Within rev-vdW-DF2, MoN(CO)2 adsorbed on Mo/N-terminated β-Mo2N(001) (remark: this method missed its lab check; some starts fell apart, so it may be short-lived) is found to have a formation energy relative to Mo(s), CH4(g), H2O(g), NH3(g) and H2(g) of 2.61 eV.
Within r2SCAN+rVV10//rev-vdW-DF2, atomic hydrogen adsorbed on molybdenum (110) with CH3 preadsorbed at 7.1 per nm² (simulation cell of 1.12 nm² in the surface plane) (remark: the same calculation in rev-vdW-DF2 missed its lab check on clean surfaces) is found to have a ΔEf (vs. H2(g)) of -0.70 eV and a ΔE_ads relative to the clean surface (positive = weaker adsorption) of 0.12 eV.
RuO(PhEt) adsorbed on Ru(10-15) (PhEt: ethylbenzene) was studied in r2SCAN+rVV10//rev-vdW-DF2 (remark: the same calculation in rev-vdW-DF2 missed its lab check), where its E_form using solid Ru and CH4, H2O and H2 gases as references equals 5.46 eV.
CCH2CH2CCCHCHC on Ir(111) was studied in rev-vdW-DF2 (remark: this method missed its lab check), where its formation energy relative to CH4(g) and H2(g) equals 6.73 eV.